Computed values

compound & system & method & remark & result \\
\hline
the gas-phase reaction AlMe2(iBu) → AlMe2 + iBu & - & a collision-limit estimate on PBE0-D3(BJ) & not checked against measurements & upper-bound log10 k(p→∞) at 200 °C, with k in s⁻¹ -15.1; upper-bound log10 k(p→∞) at 300 °C, with k in s⁻¹ -9.1; upper-bound log10 k(p→∞) at 400 °C, with k in s⁻¹ -4.8 \\
otherwise H-covered Si(001)-2×1 & reaction SiH4(g) → SiH3* + H* (dissociative adsorption; SiH3 goes to the Ge atom and H to the Si atom) at the two atoms of one dimer (bare Si and bare Ge), 2.36 nm² cell & r2SCAN+rVV10 & - & R(Si-Ge) in the transition-state geometry, new bond 2.79 Å; R(H-Si) in the transition-state geometry, new bond 1.59 Å; transition-state interatomic distance of the Si–H bond broken in the reaction 1.77 Å; lower bound on the imaginary frequency of the transition state 181 1/cm \\
anatase TiO2 & (101) film at +0.5% biaxial strain, space group C2/m, the ideal anatase cell's axes & LDA & not checked against measurements & unit cell parameter a 3.731 Å; b-axis lattice constant 3.761 Å; c 9.493 Å; formula unit volume Vfu 33.30 Å3; largest departure of a unit-cell angle from 90° 0.4 deg \\
dissociative electron attachment to gas-phase PtOBr2 yielding PtOBr⁻ + Br & - & B2GP-PLYP-D3(BJ)//ωB97X-D3(BJ) & not checked against measurements; a ground state's spin is unsure & thermochemical threshold at 0 K -1.86 eV \\
the gas-phase dissociative ionization e⁻ + W(OH)2 → W(OH)⁺ + OH + 2 e⁻ & - & B2GP-PLYP-D3(BJ)//ωB97X-D3(BJ) & not checked against measurements; a ground state's spin is unsure & thermochemical threshold at 0 K 12.86 eV \\
amorphous Si3N4 with 4.3 NH2 and 4.3 NH per nm² & reaction [C6H4N3]* + MoCl5 → Cl* + [C6H4N3]MoCl4 at a full inhibitor layer of benzotriazole (bound by benzotriazole + NH2* → C6H4N3* + NH3; 3.4 per nm²), 1.16 nm² cell & optB88-vdW//r2SCAN+rVV10 & not checked against measurements; from a constrained structure, not a true saddle; its edge-sharing tetrahedra may be unusually reactive; one patch of a glass that a learned potential made; the slab has a lower form & ΔE‡ relative to the separated reactants 0.30 eV; activation barrier relative to the adsorbed state 1.23 eV \\
amorphous Al2O3 surface at a coverage of 7.2 OH per nm² & surface Al atom (bonded to 5 O, and to F of the adsorbate; 1.9 Å below the adsorbate-free surface's top heavy atom) beside intact adsorbed TiF4, coverage 0.90 per nm² & r2SCAN ΔSCF on r2SCAN+rVV10 geometries & its lab check passed, but had no case like this; one small patch, and a learned potential made the glass; the surface is metastable, as it has a lower form; partly dissociated, with a bond stretched by over 18%; a bond of the surface opens & Al 2p3/2 chemical shift referenced to the substrate's own Al 2p3/2 line 0.53 eV; Al 2p3/2 CLS in the initial-state approximation, relative to the substrate peak 0.34 eV; final-state (screening) contribution to the Al 2p3/2 binding energy shift from the substrate line 0.19 eV \\
an extra Ir atom in amorphous Ta75Si25 & relaxed from the largest voids, mean over sites & r²SCAN & a learned potential made the glass & Bader charge of Ir at the saddle point of the lowest-barrier hop -1.97 e; Bader volume of Ir at the saddle point of the lowest-barrier hop 21.7 Å3; Ir magmom at the transition state of the easiest hop 0.0 Bohr magnetons; distance between Ir and the closest neighboring atom at the saddle point of the lowest-barrier jump 2.37 Å \\
ionizing collision of an electron with a free S2F2 molecule producing SSF + F⁺ + 2e & parent molecule: disulfur difluoride & ωB97M-V//ωB97X-D3(BJ) & not checked against measurements & thermochemical threshold at 0 K 20.66 eV \\
non-crystalline Zn2SiO4 & reaction Zn-O + H2O → Zn-OH + H-O of one molecule with one Zn-O bond, at one 1.9 Å bond picked as typical, with the attacked Zn bonded to 4 O, and the leaving O to 1 Si and 2 Zn at angles of 113° and 119° to the bond & rev-vdW-DF2 on r2SCAN+rVV10 geometries & barely checked against measurements; a learned potential made the glass; other bonds change too; probably about 0.2 eV too low, to judge by coupled cluster on molecules; the search is unsure in glasses with a metal; the attacked bond doesn't fully break; includes a lasting rearrangement of the glass; a higher saddle may lie on the way & transition-state energy relative to the gas-phase molecule and pristine glass 1.12 eV \\
amorphous In-Ga-Zn-O (In:Ga:Zn = 4:2:3) & In atom (with a share of the trapped electrons; neighbours O at 2.10, 2.18, 2.21 and 2.37 Å; nearest metal Ga at 3.13 Å; 1.67 Å from the defect) at an O vacancy (charge 0; the missing O was bonded to 2 In, 1 Ga and 1 Zn; nearest metals In at 1.7 Å, Zn at 1.9 Å, In at 2.5 Å, Ga at 2.6 Å and Zn at 3.5 Å) & r²SCAN & such values missed their lab check, which had only other elements; a learned potential made the glass; it may ionize in a larger cell & QCC C_Q for In-115 -230 MHz; electric field gradient asymmetry parameter 0.78 \\
Al2O3/SiO2 on Si(001) & mean line of the regular Si atoms inside the amorphous SiO2 on the channel's upper face in a stack & PBEsol ΔSCF on HSE06 geometries & one small model of the interface; the frozen core made Si's shifts 12% too large in test molecules; includes this model's interface dipole & silicon 2p binding energy minus its average over the interior of the Si layer 3.55 eV \\
Si(111), with one H on each top Si atom & etch step (*Si)GeH2F + HF(g) + H2O(g) → *SiH + GeH2F2(g) + H2O(g) (HF breaking the last Ge-Si back bond, with H2O as the proton's relay), 1.15 nm² cell & transition-state theory on r2SCAN+rVV10 & this method missed its lab check on barriers & log₁₀[k(25 °C)/s⁻¹] for reaction from the adsorbed complex -19.5; log₁₀[k(250 °C)/s⁻¹] for reaction from the adsorbed complex -6.7; log₁₀[k(600 °C)/s⁻¹] for reaction from the adsorbed complex 0.1 \\
bare cubic TaN(100), distorted & F atom (bonded to Ta of the surface; one of 2 alike) of reacted octafluorocyclobutane (split into C4F6 (on Ta) and 2 × F (on Ta)), coverage 0.65 per nm² & RPBE ΔSCF on r2SCAN+rVV10 geometries & not checked against measurements; the thin slab distorts; the surface is metastable, as it has a lower form; the slab is probably too thin, so it may be 0.4 eV off; other products may be lower & F 1s core-electron binding energy shift (ΔCEBE) relative to F bound to C in an isolated C4F8 molecule once the adsorbate-free substrate's work function is added -6.98 eV \\
Co(CO)3 adsorbed on a silicon-terminated CoSi2(111) slab precovered with 2.7 cobalt atoms per nm² & 1.12 nm² cell & optB88-vdW//rev-vdW-DF2 & the same calculation in rev-vdW-DF2 missed its lab check on clean surfaces & reaction energy to form it from solid cobalt and gaseous CH4, H2O and H2 2.90 eV \\
slab model of the monoclinic HfO2 (-111) surface (P21/c, free-standing, 2 cation layers) & with 4 H2O taken up on each face per 44 Å² cell & PBEsol on r2SCAN+rVV10 geometries & the same calculation in r2SCAN+rVV10 missed its lab check & surface energy σ (mean of both faces, relative to the crystal and free H2O at 0 K) -0.51 J/m²; energy of adsorption on the initially bare film, per H2O (negative when energetically favoured) -1.129 eV \\
oxygen vacancy in amorphous In–Ga–Zn–O (In:Ga:Zn = 5:1:3) & 168-atom sample no. 6 & HSE06 (relaxed in HSE06) & a learned potential made the glass; not checked against measurements & migration energy for long-range transport measured from the global-minimum site, charge state +2 1.33 eV \\
α-cristobalite SiO2(101) with 4.9 Q³ silanols/nm² & F atom (in ClF2; bonded to Cl; F-Cl 1.64 Å) of reacted ClF3 (split into ClF2HO (with OH from the slab, with no bond to the surface) and F (on Si)), coverage 0.61 per nm² & r2SCAN on r2SCAN+rVV10 geometries & other products may be lower & initial-state Bader charge of F (no core hole) -0.39 e \\
gas-phase dissociative electron attachment e⁻ + Zr(OMe)4 → Zr(OMe)3 + OCH3⁻ & - & B2GP-PLYP-D3(BJ)//ωB97X-D3(BJ) & not checked against measurements & thermochemical threshold at 0 K 3.42 eV \\
dissociation of adsorbed EtCp into cyclo[C(CH2CH2)CHCHCHCH]* and H* on the Ru(10-11) surface & - & rev-vdW-DF2 & - & length of the breaking C-H bond in the transition state 1.56 Å; magnitude of the imaginary frequency at the transition state in the rigid-slab approximation 795 1/cm; net charge on the adsorbate at the saddle point (Bader partitioning) -0.71 e; zero-point energy correction to the forward activation energy -0.15 eV \\
amorphous In2O3 (a-In2O3) & H atom (of a hydroxyl; nearest O at 0.997 and 1.66 Å; its O has In at 2.13 Å (which has 6 O), In at 2.29 Å (6 O), In at 2.36 Å (6 O)) at interstitial H (charge -1; as a hydroxyl; nearest metals In at 2.6 Å, In at 2.7 Å, In at 2.8 Å, In at 2.9 Å and In at 2.9 Å) & HSE06 on r2SCAN geometries & such values missed their lab check, which had only other elements; a learned potential made the glass; it may ionize in a larger cell; metals trap two of the electrons, and in HSE06 such forms are almost never as stable as charge +1; includes a lasting rearrangement of the glass & ²H quadrupolar coupling constant (C_Q) 0.204 MHz; electric field gradient asymmetry parameter 0.05 \\
clean TiN(100) & MoO2Cl2 adsorbed on a full inhibitor layer of butyltrihydroxysilane (bound by Si(nBu)(OH)3 → SiC4H11O3* + ½ H2; 5.6 per nm²), less one molecule per cell,, 1.78 nm² cell & rev-vdW-DF2//r2SCAN+rVV10 & not checked against measurements; includes a rearrangement of the surface; it binds more strongly between the inhibitors & ΔE_ads for the molecularly adsorbed state (negative = stable) -0.77 eV \\
amorphous Ga2O3 & Ga atom (bonded to 4 O; 3.86 Å from the defect) at an O vacancy holding one H (charge +1; as H on metal; the missing O was bonded to 3 Ga; nearest metals Ga at 1.8 Å, Ga at 2.0 Å, Ga at 2.3 Å, Ga at 3.1 Å and Ga at 3.2 Å) & r²SCAN & such values missed their lab check; a learned potential made the glass & ⁷¹Ga NMR quadrupolar coupling parameter C_Q 6.1 MHz; electric field gradient asymmetry parameter 0.48 \\
gaseous TaCl4F in the saturated vapor over solid Ta4Cl16F4 & molecular crystal, space group I-4, 1 formula unit per primitive cell & PBE0-D4//rev-vdW-DF2 & the same calculation in rev-vdW-DF2 missed its lab check on differences between like compounds; melting and decomposition are ignored & mole fraction x at the 1 Torr vapor-pressure temperature 1 \\
gaseous InBr2 & name: indium dibromide & binary-encounter-Bethe (BEB) theory on Hartree-Fock orbitals with an ωB97M-V threshold & not checked against measurements & total ionization cross section at an incident electron energy of 70 eV 11.8 Å²; total ionization cross section at an incident electron energy of 100 eV 11.1 Å²; total ionization cross section at an incident electron energy of 200 eV 8.59 Å²; total ionization cross section at an incident electron energy of 500 eV 5.01 Å²; total ionization cross section at an incident electron energy of 1000 eV 3.05 Å² \\
AlN(0001), with NH2 on three in four of the top Al atoms and NH3 on the rest & (ethylcyclopentadienyl)(pyrrolyl)ruthenium adsorbed, 1.00 nm² cell & optB88-vdW//r2SCAN+rVV10 & not checked against measurements; the polar slab has an unscreened field & ΔE_ads for the molecularly adsorbed state (negative = stable) -0.96 eV \\
hydroxylated monoclinic ZrO2(-111), with 4.5 bridging OH per nm² & HfCl4 adsorbed on a full inhibitor layer of trimethoxy(propyl)silane (bound by Si(nPr)(OMe)3 + H* → SiC5H13O2* + CH4O; 2.3 per nm²), less one molecule per cell,, 1.33 nm² cell, gas at 10 Pa & transition-state theory on r2SCAN+rVV10 & not checked against measurements; with estimated vibrations & lg θeq for molecular adsorption at 250 °C, with no reactions considered 0.0 \\
a 5-layer stack of BN in Ab Bc Cb Ac Cb stacking & sites lettered from the bottom, anions in capitals & r2SCAN+rVV10 & not checked against measurements & mean electrostatic potential at the atomic positions in layer 5 referenced to that in layer 4 (bottom layer counted first) 90.3 mV; transferred electron density Δn from layer 4 (lower) to layer 5 (upper) -2.99 ×10¹² cm⁻² \\
3.12 cat.% La + 3.12 cat.% Al co-doped tetragonal HfO2 (P42/nmc) with compensating O vacancies on 1.56% of O sites & stress-free, one quasi-random Hf30LaAlO63 cell & r²SCAN & the same calculation in r2SCAN+rVV10 missed its lab check; the tetragonal cell is distorted, and is tetragonal only on average & mean static dielectric constant at fixed strain 28.4; smallest principal component of the clamped static dielectric tensor 24.7; middle eigenvalue of the static dielectric tensor at fixed strain 26.3; highest principal static k value at fixed strain 34.1 \\
the aqueous cleavage of the Si-C bond of SiF3-CH3 (a cluster model of a low-k organosilicate) by HF2⁻ & 4 further explicit waters, etchant at 1 mol/L, associative path & ωB97M-V/SMD//B3LYP-D4 & this method missed its lab check & product-complex free energy at 25 °C, referenced to the free reactants -130.6 kJ mol⁻¹ \\
gaseous Al(C17H30N3)(Me)2 (C17H30N3 has SMILES C1CCC(N=C([N-]C2CCCCC2)N2CCCC2)CC1) & from the crystal with space group Pbcn, 4 formula units per primitive cell & rev-vdW-DF2 & - & dipole moment μ 5.61 D; mean Al–N bond distance 1.947 Å; mean Al–C bond distance 1.978 Å \\
wet-chemical oxidation of the Ge-H bond in Ge(GeH3)(OH)2-H (cluster model for Ge) with an aqueous H2O2 solution & 3 further explicit waters, etchant at 1 mol/L, one-step oxidation & B3LYP-D4/C-PCM & this method missed its lab check; B3LYP-D4 and ωB97M-V disagree, so the saddle may be misplaced; ωB97M-V's barriers for Ge and SiGe are far above those from measured etch rates & Gibbs free energy increase at 25 °C between the two points that define the ωB97M-V barrier 111.8 kJ mol⁻¹ \\